DFT results

[ωB97M-V//r²SCAN+rVV10] clean (10-10) face of GaN, reaction CBr4(g) → CBr3* + Br* (dissociative adsorption; CBr3 goes to the Ga atom and Br to the N atom) at two bonded surface atoms (bare Ga and bare N), 1.32 nm² surface cell (remark: not checked against measurements): binding energy before reaction (negative if bound) = -0.99 eV, ΔE_rxn from the separated reactants to the product = -1.72 eV
[HSE06-D3(BJ)//r²SCAN+rVV10] (101) face of α-cristobalite (SiO2) bearing 4.9 single silanols (≡Si–OH) per square nanometre, reaction O-Al(OH)(OiPr)* + H2O → O-Al(OH)2* + iPrOH (co-reactant's ligand exchange; following O-H* + AlMe2(OiPr) → O-AlMe(OiPr)* + CH4 and then O-AlMe(OiPr)* + H2O → O-Al(OH)(OiPr)* + CH4; the grafted Al is bonded to one O and one OH of the surface), 1.63 nm² supercell (remark: not checked against measurements): initial-state adsorption energy ΔE_ads (negative if energetically favourable) = -0.97 eV, overall reaction energy ΔE (isolated reactants → isolated products) = 0.18 eV, ΔE (separated reactants → adsorbed products, before desorption) = -0.76 eV, volatile by-product desorption energy = 0.95 eV
[HSE06-D3(BJ)//r²SCAN+rVV10] 4H-SiC(0001), with one H on each top Si atom, etch step (*C)3Si• + HF(g) → (*C)3SiF + H(g) (the dangling bond taking F from HF), 0.98 nm² cell (remark: not checked against measurements; on the hexagonally stacked one of this polytype's two terraces): binding energy of the reactant to the surface (negative if bound) = -0.19 eV, overall reaction energy (isolated reactants to isolated products) = -0.63 eV, energy of the adsorbed products relative to the separated reactants = -0.43 eV
[rev-vdW-DF2//r²SCAN+rVV10] hydroxylated α-Al2O3(0001), with 5.1 terminal OH and 5.1 bridging OH per nm², reaction O-H* + GaMe3 → O-GaMe2* + CH4 (first ligand exchange), 1.37 nm² cell (remark: not checked against measurements): initial-state adsorption energy ΔE_ads (negative if energetically favourable) = -0.75 eV, overall reaction energy ΔE (isolated reactants → isolated products) = -1.89 eV, E_rxn at the preferred site among those considered (non-interacting reactants to non-interacting products) = -2.07 eV, ΔE (separated reactants → adsorbed products, before desorption) = -1.84 eV
[rev-vdW-DF2//r²SCAN+rVV10] otherwise clean GaSb(110) surface, reaction AsH2C(CH3)3(g) + Cl* → AsHC(CH3)3* + HCl(g) (exchange with a surface group; the molecule's H atom bonds to the surface group's Cl atom, and the rest of the molecule stays on the surface) at a surface Ga atom, H bonded to a neighbouring Sb, A = 1.58 nm² per cell (remark: not checked against measurements): binding energy before reaction (negative if bound) = -0.96 eV, reaction energy ΔE, separated reactants → separated products = 0.42 eV, reaction energy ΔE, separated reactants → adsorbed products (before desorption) = -0.02 eV, energy of desorption of the gaseous product = 0.44 eV
[r²SCAN+rVV10] hydroxylated anatase TiO2(001) with 4.7 terminal OH/nm², reaction O-H* + TiCp2Cl2 → O-Ti(C5H5)2Cl* + HCl (first ligand exchange), 1.28 nm² surface cell (remark: not checked against measurements): binding energy before reaction (negative if bound) = -0.93 eV, reaction energy ΔE, separated reactants → separated products = -0.36 eV, reaction energy ΔE, separated reactants → adsorbed products (before desorption) = -0.67 eV, energy of desorption of the gaseous product = 0.32 eV
[ωB97M-V//r²SCAN+rVV10] hydroxylated β-Ga2O3(010), with 5.8 terminal OH and 5.8 bridging OH per nm², reaction O-H* + GaMe2Cl → O-GaMeCl* + CH4 (first ligand exchange), 1.37 nm² cell (remark: not checked against measurements): binding energy before reaction (negative if bound) = -1.62 eV, reaction energy ΔE, separated reactants → separated products = -1.48 eV, energy change from the separated reactants to the separated products, at the energetically preferred site found = -2.41 eV, reaction energy ΔE, separated reactants → adsorbed products (before desorption) = -1.62 eV, energy of desorption of the gaseous product = 0.13 eV
[r²SCAN+rVV10] Ge(110) terminated with one F per outermost Ge atom, etch step Cl2(g) → Cl (on its neighbour Ge) + Cl (on the site's own Ge), with the surface's Ge-Ge (the named bond) parted (the first reaction of Cl2 near the Ge-Ge chain bond of (*Ge)(*GeF)GeF2; once the site has reacted with 1 F2), 1.36 nm² surface cell (remark: not checked against measurements): initial-state adsorption energy E_ads (negative values indicate binding) = -0.36 eV, ΔE from the separated reactants to the product = -2.52 eV
[r²SCAN+rVV10] amorphous Si3N4 terminated with 4.3 F atoms and 4.3 NH groups per nm², etch step (*N)2SiF2 + ClF3(g) → (*N)SiF3 + *N(ClF2) (ClF3 breaking the Si-N back bond; once the site has reacted with 1 HF), reacting Si: initial d(Si-F) = 1.58, 1.58 Å, d(Si-N) = 1.72, 1.74 Å, 1.72 Å bond broken, 1.16 nm² supercell (remark: not checked against measurements; one patch of a glass that a learned potential made; one site of one small amorphous model; the surface is metastable, as it has a lower form): binding energy of the reactant to the surface (negative if bound) = -0.66 eV, reaction energy ΔE at the best site identified (product minus isolated reactants) = -2.54 eV
[rev-vdW-DF2//r²SCAN+rVV10] clean (110) face of GaAs, reaction AsH3(g) → AsH2* + H* (dissociative adsorption; AsH2 goes to the Al atom and H to the As atom) at two bonded surface atoms (bare Al and bare As), 1.35 nm² surface cell (remark: not checked against measurements): binding energy before reaction (negative if bound) = -0.64 eV, ΔE_rxn from the separated reactants to the product = -0.24 eV, ΔE_rxn from the separated reactants to the product, at the most favourable site found = -0.75 eV
[HSE06-D3(BJ)//r²SCAN+rVV10] (2×1)-reconstructed Si(100) surface with each dimer atom capped by a single H, etch step (*Si)2(*SiH)Si• + COF2(g) → (*Si)2(*SiH)SiF + COF(g) (the dangling bond taking F from COF2), 1.18 nm² surface cell (remark: not checked against measurements): binding energy of the reactant to the surface (negative if bound) = -0.22 eV, overall reaction energy (isolated reactants to isolated products) = -0.36 eV, energy of the adsorbed products relative to the separated reactants = -0.56 eV, desorption energy E_des of the volatile product = 0.20 eV
[rev-vdW-DF2//r²SCAN+rVV10] aminated monoclinic HfO2(001), with 3.8 bridging NH2 and 3.8 bridging OH per nm², reaction N-H* + ZnEt2 → N-ZnEt* + C2H6 (first ligand exchange), 1.06 nm² supercell (remark: not checked against measurements): initial-state adsorption energy ΔE_ads (negative if energetically favourable) = -0.82 eV, overall reaction energy ΔE (isolated reactants → isolated products) = -0.85 eV, E_rxn at the preferred site among those considered (non-interacting reactants to non-interacting products) = -0.95 eV, ΔE (separated reactants → adsorbed products, before desorption) = -0.96 eV, volatile by-product desorption energy = 0.11 eV